When the reaction Si3H8(g) → SiH(SiH3)2* + H* (dissociative adsorption) at two bonded surface atoms (bare Si and bare Si) on H-covered Si(110) surface, apart from the reacting sites (A = 1.25 nm² per surface cell) is calculated with r2SCAN+rVV10, the transition-state interatomic distance of the Si–Si bond made in the reaction is 2.91 angstrom, the TS distance between the H and Si atoms that become bonded is 1.61 angstrom, the TS bond length of the Si–H bond that is cleaved is 1.75 angstrom and the lower bound on ν$_{imag}$ at the transition state is 126 cm⁻¹.